| Crystal | Symmetry | Case | Method | m_e* [mₑ] |
|---|---|---|---|---|
| GeBiInTe4 | - | ultrathin sheet, -1% in-plane biaxial strain | LDA | 0.23 |
| SnSi3O8 | No. 143 | - | PBEsol | 0.73 |
| PbCdSe2 | Cm | - | LDA | 0.19 |
| Sr3Hf2ZrO9 | No. 123 | - | PBEsol | 0.50 |
| Mg5CdO6 | C2/m | - | LDA | 0.32 |
| Ba2HfZrO6 | P4/mmm | - | LDA | 0.47 |
| RbBe2BO3F2 | No. 155 | - | AM05 | 0.55 |
| Y2PbSnO6 | No. 148 | - | LAK | 1.21 |